* Sc4CS3 (space group I4/mmm, tetragonal): HSE (remark: doubtful: it includes the strain energy of another functional's geometry) E_form -1.75 eV/atom
* Ba2Ca3Ag2 (space group C2/m), (110) surface, 12.6 Å film: HSE03 density of states N(E) averaged over approximately E_F ± 0.2 eV 0.858 states/eV per atom